Computed values

amorphous HfO2 (6.7 OH per nm²) after substitution of F for OH at 5.0 per nm², recoil ejection of HfF from the surface, HfF launched outward along the surface normal with 17.33 eV, all its atoms at one velocity, 3 Hf-O and 2 Hf-F surface bonds, Hf 1.91 Å below the highest atom, 1.19 nm² cell at 0 K, single run, the outgoing fragment being the kicked atoms with any ligands still hanging on, minus any that broke away; r²SCAN molecular dynamics (remark: a learned potential made the glass); Δz(t = 170.8 fs) of the outgoing fragment 3.51 Å; Δz(t = 218.8 fs) of the outgoing fragment 4.01 Å